Simulation summary

[RPBE//r2SCAN+rVV10] adsorbate-free amorphous HfO2, reaction Hf(HCOO)3* + HCOOH(g) → Hf(HCOO)4* + H* (on O) at a top Hf atom (originally bonded to 5 O), 1.19 nm² cell (remark: not checked against measurements; a state may be metastable; one patch of a glass that a learned potential made): ΔE of ligand uptake = -1.17 eV
[r2SCAN] interstitial H in amorphous In-Ga-Zn oxide (In:Ga:Zn = 1:4:1), 174-atom sample no. 3, Fermi level at the conduction band minimum, against ½H2 (remark: a learned potential made the glass; the activation energy is too high, to judge by measurements): ΔEf(min) + ΔEm(long-range) for charge state +1 = 0.68 eV
[r2SCAN+rVV10] F-terminated amorphous Al2O3 (7.2 F nm⁻²), F atom (bonded to W; one of 3 alike) of intact adsorbed WF6, coverage 0.90 per nm² (remark: one small patch, and a learned potential made the glass; the surface is metastable, as it has a lower form; a bond of the surface opens): length of the F–W bond = 1.83 Å, height h above the top non-H atom of the adsorbate-free slab = 1.5 Å
[r2SCAN+rVV10] (001) surface of SnF4, reaction Sn(hfac)2* + F* + Hhfac(g) → Sn(hfac)3* + HF(g) at a top Sn atom (originally bonded to 6 F), 1.65 nm² cell (remark: not checked against measurements; a state may be metastable; crowded by its periodic images): ΔE of ligand uptake = 1.13 eV
[r2SCAN ΔSCF on r2SCAN+rVV10 geometries] clean Ru(0001) surface, Si atom (bonded to 3 Ru of the surface) of reacted SiI4 (split into Si (on Ru) and 4 × I (on Ru)), coverage 0.99 per nm² (remark: its lab check passed, but had no case like this; other products may be lower): Si 2p3/2 binding energy (referenced to the Fermi level, calibrated to one measured line) = 98.46 eV
[HSE06-D3(BJ)//r2SCAN+rVV10] silicon (100) surface in the 2×1 reconstruction with one hydrogen atom at each end of every dimer, etch step (*Si)SiH3 → *SiH + SiH2(g) (SiH2 leaving; once the site has reacted with 2 H2), 1.18 nm² cell (remark: its k-points omit Γ, so the gap may be too wide; may include the relief of strain in an etched pit): computed HOMO–LUMO gap of the thin slab after the step (including surface states, any gaseous product removed) = 2.28 eV, highest occupied orbital energy ε_HOMO of the slab relative to E_vac (post-step, any volatile product removed) = -5.53 eV, E_LUMO of the reacted slab (E_vac = 0, any gas product removed) = -3.26 eV
[B3LYP-D4/C-PCM with no outer waters] aqueous species ZrF6²⁻, octahedral, singlet: Zr–F bond length = 2.033 Å
[r2SCAN] In2O3 with an amorphous structure, O atom (bonded to 4 In; 3.28 Å from the defect) at an O vacancy holding one H (charge +1; as H on metal; the missing O was bonded to 3 In; nearest metals In at 1.6 Å, In at 2.2 Å, In at 2.4 Å, In at 3.1 Å and In at 3.8 Å) (remark: not checked against measurements; a learned potential made the glass; includes a lasting rearrangement of the glass; without the cell's charged background, about 0.2 eV higher per unit of positive charge; with the core hole its sign may differ): O 1s binding energy shift without final-state effects, relative to the O average in the defect-free film = -0.03 eV, initial-state chemical shift of the O 1s XPS binding energy from the same atom's defect-free value = -0.03 eV